formula, system, method, remark, "cumulative average reaction energy up to this coverage, starting from zero [eV]"
"F-adsorbed Rh(100) (θ = 13.9 F/nm², initially adsorbate-free surface)", "reaction HF(g) → F(surface) + 1/2 H2(g), surface unit cell of 1.15 nm²", rev-vdW-DF2//r2SCAN+rVV10, r2SCAN+rVV10 missed its lab check, 0.23